monoclinic Mo₄S₂Se₃Te₃ (space group Pm) by rev-vdW-DF2 → electronic density of states near the Fermi level (within about 0.4 eV) 0.366 states/eV per atom
cubic Sn (space group Ia3̄) by DFT (LDA) → electronic density of states near the Fermi level (within about 0.4 eV) 0.318 states/eV per atom
tetragonal Ba₂FeNbO₆ (space group P4/mmm), point defect N_O (next to 2 Nb), 16.7% N by DFT (PBE) → electronic density of states near the Fermi level (within about 0.4 eV) 0.289 states/eV per atom, spin polarisation in the vicinity of the Fermi level -22.42 %, net magnetic moment of the simulation cell (spin only) 3.432 μB, highest spin moment of any atom 2.818 μB
trigonal TaWSSe₃ (space group P3m1), neutral point defect V_Ta, 24-atom cell by PBE+D3(BJ) → electronic density of states near the Fermi level (within about 0.4 eV) 0.248 states/eV per atom
cubic Mo₃Fe₃N (space group Fd3̄m), neutral point defect Moᵢ, 28-atom cell by r2SCAN+rVV10 (remark: not the ground state) → electronic density of states near the Fermi level (within about 0.4 eV) 0.726 states/eV per atom, spin polarisation in the vicinity of the Fermi level -3.79 %, net magnetic moment of the simulation cell (spin only) 24.51 μB, highest spin moment of any atom 2.451 μB
hexagonal TaMoS₂Te₂ (space group P6̄m2) by PBE+D3(BJ) → electronic density of states near the Fermi level (within about 0.4 eV) 0.522 states/eV per atom
dhcp Al by DFT (LDA) → electronic density of states near the Fermi level (within about 0.4 eV) 0.409 states/eV per atom
triclinic CrMn₂Te₃ (space group P1̄), point defect Li_Cr, 1 in 4 by DFT (PBEsol) → electronic density of states near the Fermi level (within about 0.4 eV) 0.559 states/eV per atom, spin polarisation in the vicinity of the Fermi level -29.34 %, net magnetic moment of the simulation cell (spin only) 6.746 μB, highest spin moment of any atom 3.805 μB
orthorhombic ordered Hf₀.₆Ti₀.₄N (space group Immm), point defect C_N (site 3 of 3), 20% C by r2SCAN+rVV10 → electronic density of states near the Fermi level (within about 0.4 eV) 0.330 states/eV per atom
orthorhombic Hf₃Nb₅N₈ (space group Pmm2) by DFT (PBE) → electronic density of states near the Fermi level (within about 0.4 eV) 0.303 states/eV per atom
Ti4Co7Ge6 (space group Im-3m), neutral Ti vacancy, 34-atom cell by DFT (PBEsol) → electronic density of states near the Fermi level (within about 0.4 eV) 0.633 states/eV per atom
Si4GeC3 (space group P-43m), neutral C vacancy, 32-atom cell by DFT (LDA) → electronic density of states near the Fermi level (within about 0.4 eV) 0.046 states/eV per atom
rhombohedral Al₄Hf₃C₆ (space group R3̄m), point defect Sn_Al (site 1 of 2), 25% Sn by DFT (PBEsol) → electronic density of states near the Fermi level (within about 0.4 eV) 0.082 states/eV per atom
CSi9 (space group I-4m2), neutral Si vacancy (site 5 of 5), 50-atom cell by DFT (r2SCAN) → electronic density of states near the Fermi level (within about 0.4 eV) 0.036 states/eV per atom
monoclinic HfZrTi₂Si₄ (space group Pm), point defect As_Si (site 3 of 4), 6.25% As by DFT (PBE) → electronic density of states near the Fermi level (within about 0.4 eV) 0.387 states/eV per atom
hexagonal NiSe by DFT (PBE) → electronic density of states near the Fermi level (within about 0.4 eV) 0.706 states/eV per atom